Compound  Case  Method  Remark  Core-level Hf 4f7/2 binding-energy shift (relative to the substrate's own line) [eV]  Initial-state part of the Hf 4f7/2 shift (relative to the substrate's own line) [eV]  Final-state (screening) part of the Hf 4f7/2 shift (relative to the substrate's own line) [eV]
fluorinated monoclinic HfO2(001), with 7.6 bridging F per nm²  surface Hf atom (bonded to 4 O and 2 F, and to O of the adsorbate; 1.1 Å below the adsorbate-free surface's top heavy atom) beside intact adsorbed N2O, coverage 0.95 per nm²  r2SCAN ΔSCF on r2SCAN+rVV10 geometries  its lab check passed, but had no case like this; one of several forms of this termination; the surface is metastable, as it has a lower form; less sure for a transition metal in a compound  0.20  -0.10  0.30